DFT results

| crystal | symmetry | method | remark | calculated energy gap [eV] |
|---|---|---|---|---|
| MgCrSb (magnesium chromium antimonide) | P4/nmm, No. 129 | r²SCAN+rVV10 | - | 0.00 |
| Nd₂CoMnO₆ (neodymium cobalt manganese oxide) | P2₁/c, No. 14 | HSE06 | 4f levels left out | 2.72 |
| GaC (gallium carbide) | P-3m1, No. 164 | r²SCAN+rVV10 | - | 0.00 |
| NbO(PO₄) | P4/n, No. 85 | DD-RSH-CAM with spin-orbit coupling | - | 6.57 |